* ThGa2BeN4 (P3_121, No. 152): DFT (r2SCAN) static k value 28
* LiSrAsO4 (P63): DFT (r2SCAN) static k value 8
* VNbNiO6 (C2/m, No. 12): r²SCAN, with HSE06's ε∞ static k value 25
* Zn4Te3S (Pmc2_1, No. 26): r²SCANh static k value 10
* MnCu2Gd2La2O10 (P2_1/c, No. 14): r²SCAN+U, with HSE06's ε∞ static k value 24
* Sr4GeSiB4O14 (P1): DFT (r2SCAN) static k value 8
* SiO2 (silica) (C2, No. 5): DFT (r2SCAN) static k value 4; vs experiment: SiO2 (phase not stated): static permittivity = 3.9
* ScAu2LuS4 (Pmc2_1, No. 26): r²SCANh static k value 14
* AlZnCd2Si2As5Se (P1, No. 1): HSEsol static k value 11
* AlGaAu2S4 (P2/m, No. 10): r²SCANh static k value 11
* ScCaB3O7 (Cmm2, No. 35): DFT (r2SCAN) static k value 10
* Gd2O3 (gadolinium oxide) (C2/m, No. 12): r²SCAN, with HSE06's ε∞ static k value 25; vs experiment: Gd2O3 (Ia-3): static permittivity = 10